r²SCAN+U gives CaMn2F6 (calcium manganese fluoride) (I4/mmm) a magnetic moment of 0.00 μB per atom.
DFT (r2SCAN) predicts that GeRu2O6 (P21/c) has a magnetic moment of 0.00 μB per atom.
DFT (r2SCAN) predicts that Fe4CoPd6Pt7 (Amm2) has a magnetic moment of 1.15 μB per atom.
DFT (r2SCAN) gives LiCaGe3 (lithium calcium germanide) (P-3m1) a magnetic moment of 0.00 μB per atom.
hybrid DFT (HSE06) predicts that trirutile Ta2VO6 has a magnetic moment of 0.00 μB per atom.
DFT (r2SCAN) predicts that Ca5CAs2 (Cmcm) (remark: the magnetic order is undecided) has a magnetic moment of 0.03 μB per atom.
DFT (r2SCAN) predicts that Ni2Pd9AlTe2 (P4/mmm) (remark: the magnetic order is undecided) has a magnetic moment of 0.17 μB per atom.
DFT (r2SCAN) predicts that Rb2HfIrO6 (rubidium hafnium iridium oxide) (Fm-3m) has a magnetic moment of 0.00 μB per atom.
r²SCAN+D4 gives ZrSi2S6 (P2/m) a magnetic moment of 0.00 μB per atom.
r²SCAN+rVV10 gives Ta2SiO7 (P21) a magnetic moment of 0.00 μB per atom.
r²SCAN+U predicts that La3Ni2IrO9 (C2/c) (remark: the magnetic order is undecided) has a magnetic moment of 0.13 μB per atom.
DFT (r2SCAN) gives Cu2Mn3Te4 (copper manganese telluride) (Pbcn) a magnetic moment of 0.00 μB per atom.
DFT (r2SCAN) gives LuZn3WN5 (lutetium zinc tungsten nitride) (Ima2) a magnetic moment of 0.00 μB per atom.
DFT (r2SCAN) predicts that SrF2 (P4/nmm) has a magnetic moment of 0.00 μB per atom.
DFT (r2SCAN) gives Mn2TeSe (P-6m2) a magnetic moment of 0.00 μB per atom.
DFT (r2SCAN) predicts that K3NaCd2Bi2O (Immm) has a magnetic moment of 0.00 μB per atom.